PET-MAD-S 1.6 (machine-learned potential) run on Sc2In2S (R-3m) finished: bulk modulus K = 64 GPa
SevenNet-l3i5 (machine-learned potential) run on cubic IrLiNiZr (F-43m, #216) finished: bulk modulus K = 133 GPa